DFT results

According to r2SCAN-D4//ωB97X-D3(BJ), the gas-phase dissociative ionization e⁻ + Ta(NtBu)F → Ta(NtBu)⁺ + F + 2 e⁻ (remark: not checked against measurements; a ground state's spin is unsure) has an E<sub>th</sub> (thermochemical, 0 K) of 13.03 eV. At the PBE0-D3(BJ)//ωB97X-D3(BJ) level, the gas-phase ion-pair formation e⁻ + YEtCl2 → YEtCl⁺ (rearranged) + Cl⁻ + e⁻ (remark: not checked against measurements) shows an E<sub>th</sub> (thermochemical, 0 K) of 7.64 eV. At the r2SCAN-D4//ωB97X-D3(BJ) level, the gas-phase dissociative ionization e⁻ + InMe2(NHtBu) → InMe(NHtBu)⁺ + CH3 + 2 e⁻ (remark: not checked against measurements) shows an E<sub>th</sub> (thermochemical, 0 K) of 8.34 eV. According to B2GP-PLYP-D3(BJ)//ωB97X-D3(BJ), the gas-phase dissociative ionization e⁻ + SiHEt → SiH⁺ + C2H5 + 2 e⁻ (remark: not checked against measurements) has an E<sub>th</sub> (thermochemical, 0 K) of 10.69 eV. At the r2SCAN-D4//ωB97X-D3(BJ) level, the gas-phase dissociative ionization e⁻ + TiF4(thf) → TiF4 + THF⁺ + 2 e⁻ (thf: tetrahydrofuran) (remark: not checked against measurements) shows an E<sub>th</sub> (thermochemical, 0 K) of 9.65 eV. At the r2SCAN-D4//ωB97X-D3(BJ) level, the reaction MoO(NH<sub>2</sub>)<sub>2</sub>(g) + e⁻ → Mo(NH<sub>2</sub>)<sub>2</sub>⁺(g) + O(g) + 2e⁻ (remark: not checked against measurements; a ground state's spin is unsure) shows an E<sub>th</sub> (thermochemical, 0 K) of 13.35 eV. According to ωB97M-V//ωB97X-D3(BJ), the gas-phase dissociative electron attachment e⁻ + EtCpH → EtCp + H⁻ (parent molecule: 1-ethylcyclopentadiene) (remark: not checked against measurements) has an E<sub>th</sub> (thermochemical, 0 K) of 2.63 eV. According to CCSD(T)//ωB97X-D3(BJ), the electron-induced dipolar dissociation of gaseous RhOBr<sub>2</sub> into Br⁻ and RhOBr⁺ (remark: not checked against measurements; some of this molecule's thresholds have a large triples correction; a ground state's spin is unsure) has an E<sub>th</sub> (thermochemical, 0 K) of 8.96 eV. At the r2SCAN-D4//ωB97X-D3(BJ) level, the electron-induced dipolar dissociation of gaseous WO<sub>2</sub> into O⁻ and WO⁺ (remark: not checked against measurements) shows an E<sub>th</sub> (thermochemical, 0 K) of 13.42 eV. At the CCSD(T)//ωB97X-D3(BJ) level, the gas-phase DEA channel Ge(SH)<sub>2</sub> + e⁻ → Ge(SH) + SH⁻ (remark: not checked against measurements) shows an E<sub>th</sub> (thermochemical, 0 K) of 0.99 eV. According to r2SCAN-D4//ωB97X-D3(BJ), the gas-phase dissociative ionization e⁻ + MoO2(OEt) → MoO2⁺ + OEt + 2 e⁻ (remark: not checked against measurements; a structure keeps a stray imaginary mode) has an E<sub>th</sub> (thermochemical, 0 K) of 13.02 eV. According to r2SCAN-D4//ωB97X-D3(BJ), the gas-phase ion-pair formation e⁻ + GaH2(OSiMe3) → GaH2⁺ + OSiMe3⁻ + e⁻ (remark: not checked against measurements) has an E<sub>th</sub> (thermochemical, 0 K) of 8.94 eV.